compound	space group	system	functional	remark	result
CuFeBr3I	P1	-	r2SCANh	-	calculated widest gap near the Fermi level 1.696 eV; calculated gap between filled and empty levels 1.696 eV; largest spin moment on one atom 3.885 μB
ordered ZrBr2.5Cl0.5	No. 38	neutral Zr self-interstitial, supercell of 32 atoms	HSE06+D3(BJ)	doubtful	calculated widest gap near the Fermi level 0.213 eV
LiSrBi	No. 129	-	HLE17	-	calculated widest gap near the Fermi level 1.201 eV; calculated gap between filled and empty levels 1.201 eV
NaScIn2Cl6	No. 146	Hg incorporated on the In sublattice (site 2 of 2), substituted fraction x = 1/8	HISS	-	calculated widest gap near the Fermi level 2.230 eV; calculated gap between filled and empty levels 1.677 eV; net spin moment of the cell 1 μB; largest spin moment on one atom 0.535 μB
CrFCl2	No. 71	Br incorporated on the Cl sublattice, substituted fraction x = 1/16	DFT-HSE06	-	calculated widest gap near the Fermi level 3.599 eV; calculated gap between filled and empty levels 3.599 eV; net spin moment of the cell 0.000 μB; largest spin moment on one atom 2.591 μB
MgPSe3	-	Te incorporated on the Se sublattice in a sheet, substituted fraction x = 1/24	rev-vdW-DF2	-	calculated widest gap near the Fermi level 2.026 eV; calculated gap between filled and empty levels 2.026 eV
Tl2ReCl6	No. 225	O incorporated on the Cl sublattice, substituted fraction x = 1/24	DFT-HSE06	not the ground state	calculated widest gap near the Fermi level 2.187 eV; calculated gap between filled and empty levels 2.187 eV; net spin moment of the cell 9 μB; largest spin moment on one atom 2.095 μB
ordered In0.25Al0.75P0.625As0.375	No. 156	-	DFT (LDA)	-	calculated widest gap near the Fermi level 0.731 eV; calculated gap between filled and empty levels 0.731 eV
InGa2Al3As6	No. 25	neutral As vacancy (next to 2 Ga and 2 In), supercell of 24 atoms	DFT-PBEsol	-	calculated widest gap near the Fermi level 0.256 eV; calculated gap between filled and empty levels 0.000 eV
KGeTe3	No. 2	Rb incorporated on the K sublattice, substituted fraction x = 1/6	DFT-PBEsol	-	calculated widest gap near the Fermi level 0.597 eV; calculated gap between filled and empty levels 0.597 eV
HgPo	P3121	Cd substituting for Hg, 8.33% Cd	DD-RSH-CAM	-	calculated widest gap near the Fermi level 0.510 eV; calculated gap between filled and empty levels 0.510 eV
La2Zr2O7	Fd-3m	-	HISS	-	calculated widest gap near the Fermi level 6.519 eV; calculated gap between filled and empty levels 6.519 eV